Computed values

(110)-oriented InPt2Sc surface (#123), t_film = 17.0 Å by PBEsol → surface energy 1.0 J/m²
(10-10)-oriented NSnY2 surface (#194), t_film = 15.1 Å by LDA (remark: doubtful: it includes the strain energy of another functional's geometry) → surface energy 1.8 J/m²